Formula & System & Theory & Remark & ΔE_B(Ga 1s, initial state) with respect to the pristine-film Ga average [eV] & Initial-state gallium 1s core-electron binding energy minus that of the same atom without the defect [eV] \\
\hline
amorphous InGaZnO4 & Ga atom (neighbours O at 1.88, 1.90 and 1.90 Å; H at 1.53 Å; nearest metal Ga at 3.20 Å; 1.53 Å from the defect) at an O vacancy holding one H (charge -1; as H on metal; the missing O was bonded to 1 In, 1 Ga and 1 Zn; nearest metals In at 1.9 Å, Ga at 2.1 Å, Zn at 2.1 Å, Ga at 2.8 Å and Ga at 3.2 Å) & r²SCAN & not checked against measurements; a learned potential made the glass; it may ionize in a larger cell; metals trap two of the electrons, and in HSE06 such forms are almost never as stable as charge +1; without the cell's charged background, about 0.2 eV higher per unit of positive charge; with the core hole its sign may differ & 0.36 & -0.07 \\